formula	space group	method	result
monoclinic Fe2CdKBr8	C2/m, no. 12	r2SCAN+U+rVV10	DOS at the Fermi level 0.48 per eV per atom
monoclinic EuN2H6Br2	C2/m, no. 12	r2SCAN+rVV10	net spin moment 0.64 μB/atom
tetragonal BiPd3Sr2Sb4	P-4m2, no. 115	r2SCAN+rVV10	lightness (L*) 74; redness (a*) 0.00; CIELAB yellow-blue coordinate b* 1; C* (CIELAB color) 1
Y2Rh2CuSi3	Amm2	r2SCAN meta-GGA	electric field gradient V_zz at Cu 3.56 ×10²¹ V/m²; Cu-site field-gradient asymmetry parameter 0.42; absolute value of the nuclear quadrupole coupling constant of copper 18.9 MHz; max. NQR freq. (Cu) 9.74 MHz